## hexagonal DyNi4In6(10-10) (space group P-6m2, no. 187)
r²SCAN results
adsorption energy of whole H2O in r2SCAN: -0.97 eV

## Ru2VGe (space group Fm-3m), (110) surface
r²SCAN results
adsorption energy of whole H2O in r2SCAN: -0.81 eV

## cubic Cu3AsS4(1 1 0) (space group P-43m, no. 215)
r²SCAN results
adsorption energy of whole H2O in r2SCAN: -0.51 eV

## monoclinic Y2GaSn(1 0 -1) (space group P2_1/m, no. 11)
r²SCAN results
adsorption energy of whole H2O in r2SCAN: -0.89 eV

## β′-AgZn (space group Pm-3m), (110) surface
r²SCAN results
adsorption energy of whole H2O in r2SCAN: -0.23 eV

## Cu2ZnSnS4 (space group I-42m), (001) surface
r²SCAN results
adsorption energy of whole H2O in r2SCAN: -0.43 eV

## monoclinic Zr5As2Te4(2 0 -1) (space group C2/m, no. 12)
r²SCAN results
adsorption energy of whole H2O in r2SCAN: -0.77 eV

## FeCoB2 (space group Pmc21), (102) surface
r²SCAN results
adsorption energy of whole H2O in r2SCAN: -0.63 eV

## GdSn3 (space group Pm-3m), (111) surface
r²SCAN results
adsorption energy of whole H2O in r2SCAN: -0.79 eV

## hexagonal InTi3N2(10-10) (space group P6_3/mmc, no. 194)
r²SCAN results
adsorption energy of whole H2O in r2SCAN: -0.79 eV

## anti-Ruddlesden-Popper Ca4Sb2O (space group I4/mmm), (001) surface
r²SCAN results
adsorption energy of whole H2O in r2SCAN: -0.86 eV

## trigonal ZrCo3Ga2(10-14) (space group P-3m1, no. 164)
r²SCAN results
adsorption energy of whole H2O in r2SCAN: -0.96 eV

## Hf5Zr3N2 (space group Ibam), (021) surface
r²SCAN results
adsorption energy of whole H2O in r2SCAN: -0.84 eV

## Sc2CoIn (space group P4/mmm), (110) surface
r²SCAN results
adsorption energy of whole H2O in r2SCAN: -0.86 eV

## maslovite (BiPtTe), (1 0 0) surface
r²SCAN results
adsorption energy of whole H2O in r2SCAN: -0.24 eV

## monoclinic Pd5B(0 1 0) (space group P2_1/c, no. 14)
r²SCAN results
adsorption energy of whole H2O in r2SCAN: -0.54 eV